With r2SCAN with HSE06 band edges, we obtain for Au on Te's site in α-TeO2 (P41212) (in the growth that favours it most, with chemical potentials relative to the elements of 0 eV for Au and -0.97 eV for Te) (remark: not checked against measurements) an E$_{f}$(q = +1, E$_{F}$ = E$_{VBM}$) of 2.39 eV, an E$_{f}$(q = 0, E$_{F}$ = E$_{VBM}$) of 3.55 eV, an E$_{f}$(q = -1, E$_{F}$ = E$_{VBM}$) of 4.53 eV, an E$_{f}$(q = -2, E$_{F}$ = E$_{VBM}$) of 6.84 eV, an E$_{f}$(q = -3, E$_{F}$ = E$_{VBM}$) of 9.50 eV and an E$_{f}$(q = -4, E$_{F}$ = E$_{VBM}$) of 13.40 eV. With r2SCAN on r2SCAN+rVV10 geometries, we obtain for an I atom (in I3Ti; bonded to Ti, and to W of the surface) of reacted TiI4 (split into I3Ti (on W) and I (on W)) on clean (110) surface of tungsten (adsorbed at an areal density of 0.88/nm²) (remark: other products may be lower) a Bader charge on I in the ground state of -0.53 e, a final-state Bader charge of I, including the core-hole charge of -0.07 e and a change in adsorbate Bader electron population from the ground state to the core-hole state (overestimates electron transfer) of 0.72. With binary-encounter-Bethe (BEB) theory on G0W0 levels//ωB97X-D3(BJ), we obtain for gaseous WFCl3 (name: trichlorofluorotungsten) (remark: not checked against measurements) a total ionisation cross section σ$_{ion}$ for 70 eV electrons of 16.0 Å², a total ionisation cross section σ$_{ion}$ for 100 eV electrons of 15.6 Å², a total ionisation cross section σ$_{ion}$ for 200 eV electrons of 12.4 Å², a total ionisation cross section σ$_{ion}$ for 500 eV electrons of 7.31 Å² and a total ionisation cross section σ$_{ion}$ for 1000 eV electrons of 4.44 Å². With HSE06 ΔSCF on r2SCAN+rVV10 geometries, we obtain for a surface O atom (bonded to Si, and to V of the adsorbate; 0.4 Å below the adsorbate-free surface's top heavy atom) beside the adsorbed product of the step O-VO(OiPr)2* + H → O-VO(OiPr)(OCMe2)* + H2 (earlier: VO(OiPr)3 binds at O-H and loses OiPr as iPrOH) on (101) surface of α-cristobalite SiO$_{2}$ with a single-silanol density of 4.9 nm⁻² (adsorbed at an areal density of 0.61/nm²) (remark: its lab check passed, but had no case like this; the product may have lower forms) an E$_{B}$(O 1s) (adsorbate-free surface E$_{vac}$ = 0, calibrated to one experimental line) of 536.06 eV and an O 1s core-level shift with respect to the substrate line of -1.89 eV. With RPBE, we obtain for oxygen vacancy near the HfSiO$_{4}$/Si(001) interface (2.7 Å into the amorphous HfSiO4 from interface 1, the upper (001) face of Si against HfSiO4, total charge 0, reaction: the O vacancy + H2 → 2 H on its cations) (remark: one path at one site in one model; the end differs between HSE06 and r2SCAN; not checked against measurements) an activation energy of the reverse reaction of 1.00 eV and an E$_{FS}$ − E$_{IS}$ of -0.26 eV. Calculations on P42/nmc tetragonal HfO$_{2}$ containing 3.12% magnesium and 6.25% niobium on the metal sites (stress-free, Hf$_{29}$Nb$_{2}$MgO$_{64}$ SQS supercell, one configuration) with hybrid DFT (HSE06) (remark: not checked against measurements; the tetragonal cell is distorted, and is tetragonal only on average) yield a calculated energy gap (counting any defect levels) of 5.17 eV. With DD-PBE0 on HSE06 geometries, we obtain for a complex of substitutional C on the O site and substitutional W on the Hf site in ordered Hf$_{0.5}$Zr$_{0.5}$O$_{2}$ (Pc, No. 7) (polar orthorhombic phase, Hf and Zr in alternate (001) planes, charge +1, spin 1/2, on the O site with 2 Hf and 1 Zr at a mean 2.11 Å, about C1 symmetry, nucleus: Hf with 6 O at 2.03 to 2.23 Å and 1 C at 2.36 Å, 2.36 Å from the atom with the most spin) (remark: this charge is never the stable one) a site spin magnetisation (Voronoi-cell integration) of -0.004 electrons. With r2SCAN+rVV10, we obtain for the ligand transfer Cl* + Ga(CH3)3 → CH3* + GaCl(CH3)2, which hands CH3 to a top Ni atom (originally bonded to 5 Cl) on NiCl$_{2}$(10$\bar{1}$4) (lateral cell area of 1.44 nm²) (remark: the saddle may be that of another motion) a C-Ni separation at the saddle point (bond formed in the reaction) of 1.97 angstrom, a Ga-Cl separation at the saddle point (bond formed in the reaction) of 2.28 angstrom, a Ga-C separation at the saddle point (bond broken in the reaction) of 3.95 angstrom, a r‡(Cl-Ni), shorter of two cleaved bonds of 2.36 angstrom, a Cl–Ni distance at the saddle point, longer of two bonds broken by the reaction of 3.48 angstrom and a lower bound on the magnitude of the transition-state imaginary frequency of 39 cm⁻¹. Calculations on a complex of B at a substitutional site and B at a substitutional site in diamond (carbon) (charge -1, spin 1/2, about D3d symmetry, nucleus: C with 4 C at 1.53 to 1.55 Å, 2.44 Å from the atom with the most spin, mean of 6 alike) with DD-PBE0 on HSE06 geometries yield an isotropic HFCC for ¹³C of 18.2 MHz, a b(¹³C) (where A∥ = a + 2b) of 3.90 MHz and a site spin magnetisation (Voronoi-cell integration) of 0.028 electrons. With r2SCAN + T-matrix and Boltzmann transport, we obtain for substitutional As on the Zn site in IGZO (R3m, No. 160) (ordered model, q = +3, n$_{def}$ = 1×10²⁰ cm⁻³, without phonon-carrier scattering) (remark: this method missed its lab check on dopants that give free carriers; the defect's scattering is probably a little low; the real, disordered material conducts heat much less well) an average inverse relaxation time for phonon-defect scattering at 0.5 THz of 0.11 ns⁻¹ and an average inverse relaxation time for phonon-defect scattering at 1 THz of 2.7 ns⁻¹. With hybrid DFT (HSE06), we obtain for substitutional Si on the B site in h-boron nitride (P6$_{3}$/mmc, No. 194) (total magnetic moment 0 μB for q = +1 and 1 μB for q = 0) (remark: one vibration describes it poorly; such values missed their lab check) a Huang–Rhys S of the final charge state +1 after a vertical transition at the geometry of charge state 0 of 41, an effective vibrational energy ħΩ of the charge +1 state along the +1/0 configuration coordinate of 43 meV, an effective vibrational energy ħΩ of the charge 0 state along the +1/0 configuration coordinate of 26 meV and a PL band width W(0 K) for hole capture by the 0 state of 0.45 eV. With ωB97M-V/C-PCM//B3LYP-D4, we obtain for the aqueous cleavage of the Si-O bond of Si(OH)3-OB(OH)3⁻ (a cluster model of borosilicate glass) by H3PO4 with H3O⁺ (reactants plus 3 explicit H2O, preformed etchant complex conc. 1 M, associative mechanism) (remark: this method missed its lab check) a free energy of activation ΔG$_{act}$ (25 °C, max. rise from reactants or any prior minimum) of 56.9 kJ/mol and a log10(k$_{Eyring}$/s⁻¹) per bond at 25 °C with 1 mol/L pre-associated etchant of 2.8.